Simulation summary

r²SCAN gives a Ga atom (bonded to 4 O; 3.35 Å from the defect) (the higher in coupling of 2 such) at interstitial H (charge -1; as H on metal; nearest metals Ga at 1.8 Å, In at 1.9 Å, Ga at 3.1 Å, Ga at 3.3 Å and Ga at 3.3 Å) in amorphous mixed oxide of indium, gallium and zinc in the atomic proportions 1:3:2 (remark: such values missed their lab check; a learned potential made the glass; usually not the lowest form at this charge; includes a lasting rearrangement of the glass) a ⁷¹Ga quadrupolar coupling constant C_Q of 13.9 MHz and a quadrupolar asymmetry parameter ηQ of 0.63.
LAK on r2SCAN geometries gives a Ga atom (bonded to 4 O; 3.23 Å from the defect) at an O vacancy holding one H (charge -1; as H on metal; the missing O was bonded to 3 Ga; nearest metals Ga at 1.6 Å, Ga at 1.7 Å, Ga at 2.2 Å, Ga at 3.2 Å and Ga at 3.3 Å) in amorphous ternary oxide containing gallium and zinc in a mole ratio of 5 to 1 (remark: such values missed their lab check; a learned potential made the glass; metals trap two of the electrons; the sign means little, as η is near 1) a ⁷¹Ga quadrupolar coupling constant C_Q of -20.8 MHz.
r²SCAN predicts that a Ga atom (bonded to 4 O; 2.89 Å from the defect) at interstitial H (charge -1; as H on metal; nearest metals Zn at 1.6 Å, Zn at 1.9 Å, Zn at 2.7 Å, Ga at 2.9 Å and Zn at 3.3 Å) in amorphous mixed oxide of indium, gallium and zinc in the atomic proportions 1:3:6 (remark: such values missed their lab check; a learned potential made the glass; usually not the lowest form at this charge; includes a lasting rearrangement of the glass) has a ⁷¹Ga quadrupolar coupling constant C_Q of 16.6 MHz and a quadrupolar asymmetry parameter ηQ of 0.43.
LAK on r2SCAN geometries gives a Ga atom (bonded to 4 O at 1.78 to 1.87 Å) in amorphous mixed oxide of indium, gallium and zinc in the atomic proportions 2:3:1 (melt-quench model no. 4, without defects) (remark: such values missed their lab check; a learned potential made the glass) a ⁷¹Ga quadrupolar coupling constant C_Q of -15.6 MHz.
LAK on r2SCAN geometries gives a Ga atom (bonded to 4 O at 1.81 to 1.90 Å) (the higher in coupling of 2 such) in amorphous ternary oxide containing gallium and zinc in a mole ratio of 2 to 1 (melt-quench model no. 4, without defects) (remark: such values missed their lab check; a learned potential made the glass) a ⁷¹Ga quadrupolar coupling constant C_Q of -12.3 MHz.
r²SCAN predicts that a Ga atom (bonded to 5 O; 3.97 Å from the defect) at an O vacancy with one H 2.8 Å away (charge -1; as H on metal; the missing O was bonded to 3 Ga; the metals nearest to the vacant site are Ga at 1.5 Å, Ga at 1.7 Å, Ga at 2.2 Å, Ga at 3.2 Å and Ga at 3.3 Å) in amorphous ternary oxide containing indium and gallium in a mole ratio of 1 to 5 (remark: such values missed their lab check; a learned potential made the glass; metals trap two of the electrons, and in HSE06 such forms are almost never as stable as charge +1) has a ⁷¹Ga quadrupolar coupling constant C_Q of 13.0 MHz and a quadrupolar asymmetry parameter ηQ of 0.42.
r²SCAN predicts that a Ga atom (bonded to 4 O; to 5 O without the defect; 2.17 Å from the defect) at an O vacancy (charge +2; the missing O was bonded to 1 In, 2 Ga and 1 Zn; nearest metals In at 1.9 Å, Ga at 2.2 Å, Zn at 2.2 Å, Ga at 2.3 Å and Zn at 2.9 Å) in amorphous mixed oxide of indium, gallium and zinc in the atomic proportions 2:1:1 (remark: such values missed their lab check; a learned potential made the glass) has a ⁷¹Ga quadrupolar coupling constant C_Q of -10.1 MHz and a quadrupolar asymmetry parameter ηQ of 0.65.
r²SCAN gives a Ga atom (bonded to 5 O; 2.62 Å from the defect) at an O vacancy (charge +2; the missing O was bonded to 1 In and 2 Ga; nearest metals Ga at 2.1 Å, In at 2.1 Å, Ga at 2.2 Å, Ga at 2.6 Å and Ga at 3.4 Å) in amorphous ternary oxide containing indium and gallium in a mole ratio of 1 to 2 (remark: such values missed their lab check; a learned potential made the glass; the sign means little, as η is near 1) a ⁷¹Ga quadrupolar coupling constant C_Q of -5.9 MHz and a quadrupolar asymmetry parameter ηQ of 0.97.
LAK on r2SCAN geometries gives a Ga atom (bonded to 5 O at 1.90 to 1.99 Å) in amorphous mixed oxide of indium, gallium and zinc in the atomic proportions 3:2:1 (melt-quench model no. 8, without defects) (remark: such values missed their lab check; a learned potential made the glass) a ⁷¹Ga quadrupolar coupling constant C_Q of 20.7 MHz.
LAK on r2SCAN geometries predicts that a Ga atom (neighbours O at 1.86, 1.88, 1.91, 1.96 and 2.04 Å; nearest metal In at 2.99 Å; 1.99 Å from the defect) at an O vacancy (charge +2; the missing O was bonded to 2 In and 1 Ga; nearest metals Ga at 2.0 Å, In at 2.0 Å, In at 2.5 Å, In at 3.4 Å and In at 3.4 Å) in amorphous ternary oxide containing indium and gallium in a mole ratio of 2 to 1 (remark: such values missed their lab check; a learned potential made the glass) has a ⁷¹Ga quadrupolar coupling constant C_Q of -16.4 MHz and a quadrupolar asymmetry parameter ηQ of 0.54.
LAK on r2SCAN geometries gives a Ga atom (bonded to 5 O at 1.88 to 2.18 Å) in amorphous ternary oxide containing gallium and zinc in a mole ratio of 1 to 1 (melt-quench model no. 3, without defects) (remark: such values missed their lab check; a learned potential made the glass) a ⁷¹Ga quadrupolar coupling constant C_Q of 31.2 MHz.
HSE06 on r2SCAN geometries predicts that a Ga atom (bonded to 4 O; 3.06 Å from the defect) at interstitial H (charge +1; as a hydroxyl; nearest metals Zn at 2.4 Å, Zn at 2.4 Å, Zn at 2.5 Å, In at 2.7 Å and Zn at 2.8 Å) in amorphous mixed oxide of indium, gallium and zinc in the atomic proportions 1:1:2 (remark: such values missed their lab check; a learned potential made the glass; includes a lasting rearrangement of the glass) has a ⁷¹Ga quadrupolar coupling constant C_Q of 15.2 MHz.
HSE06 on r2SCAN geometries gives a Ga atom (bonded to 5 O; 3.53 Å from the defect) at an O vacancy with one H 3.0 Å away (charge -1; as H on metal; the missing O was bonded to 3 Ga; the metals nearest to the vacant site are Ga at 1.0 Å, Ga at 1.8 Å, Ga at 2.5 Å, Ga at 3.0 Å and Ga at 3.2 Å) in amorphous-phase Ga2O3 (remark: such values missed their lab check; a learned potential made the glass; metals trap two of the electrons; includes a lasting rearrangement of the glass) a ⁷¹Ga quadrupolar coupling constant C_Q of 20.4 MHz.
r²SCAN gives a Ga atom (bonded to 4 O; 2.53 Å from the defect) at interstitial H (charge -1; as H on metal; nearest metals Ga at 1.7 Å, Zn at 1.9 Å, Ga at 2.5 Å, Ga at 2.6 Å and Ga at 3.2 Å) in amorphous mixed oxide of indium, gallium and zinc in the atomic proportions 1:4:1 (remark: such values missed their lab check; a learned potential made the glass; usually not the lowest form at this charge) a ⁷¹Ga quadrupolar coupling constant C_Q of -24.2 MHz and a quadrupolar asymmetry parameter ηQ of 0.79.
HSE06 on r2SCAN geometries predicts that a Ga atom (bonded to 4 O; 3.23 Å from the defect) at interstitial H (charge +1; as a hydroxyl; nearest metals Ga at 2.5 Å, Ga at 2.5 Å, In at 2.8 Å, In at 2.8 Å and Ga at 3.2 Å) in amorphous-phase InGaZnO4 (remark: such values missed their lab check; a learned potential made the glass; includes a lasting rearrangement of the glass) has a ⁷¹Ga quadrupolar coupling constant C_Q of -33.4 MHz.
r²SCAN gives a Ga atom (bonded to 5 O; 2.91 Å from the defect) at interstitial H (charge -1; as a hydroxyl; nearest metals Ga at 2.5 Å, In at 2.5 Å, In at 2.7 Å, In at 2.7 Å and In at 2.8 Å) in amorphous ternary oxide containing indium and gallium in a mole ratio of 1 to 1 (remark: such values missed their lab check; a learned potential made the glass; it may ionize in a larger cell; metals trap two of the electrons, and in HSE06 such forms are almost never as stable as charge +1; includes a lasting rearrangement of the glass) a ⁷¹Ga quadrupolar coupling constant C_Q of -15.9 MHz and a quadrupolar asymmetry parameter ηQ of 0.58.